{"formula": "monoclinic zirconium(IV) oxide", "case": "Ca_{Zr}-Cl_{O} associate, net charge -1, at the O lattice position having 3 Zr atoms 2.05 to 2.16 Å away", "xc": "r²SCAN", "Q_Zr (Bader, single atom at r = 4.0 Å from the defect centre) [e]": 2.64, "Q_Zr (Bader, single atom at r = 4.2 Å from the defect centre) [e]": 2.64}